compound  symmetry  case  method  remark  calculated band gap E_g [eV]
CaIrPb2  Cmcm  (001) in-plane biaxial strain of -1%  HSEsol  -  0.00
AuCuS  Cmcm  lattice parameters set to AgCuS values  DFT-r2SCAN  doubtful: the gap is so narrow that the bands may be crossed or inverted  0.04
Mg2SOCl2  C2  -  rev-vdW-DF2  -  1.41
ordered LaSb0.8As0.2  Immm  -  DFT-HSE06  -  0.00
Ti3Ag2Al  P4/mmm  -  DFT-PBEsol  -  0.00
ordered LiBa0.5Sr0.25Ca0.25P  C2/m  -  TASK  -  1.97
HfNb2MoC4  C2/m  under uniaxial strain of +1.5% in the [001] direction, other dimensions fixed  DFT-HSE06  -  0.00
platinum monoboride  R-3m  -  rev-vdW-DF2  -  0.00
Cd3SnSe2Te2  P4mm  -  DFT-PBEsol  -  0.00
Zr2Se3Te  P-6m2  -  rev-vdW-DF2  -  0.00
Sb4S3  R-3m  +2% (0001) biaxial strain, out-of-plane dimension fixed  rev-vdW-DF2  -  0.00
Ir7Al  Fm-3m  -  M06-SX  -  0.00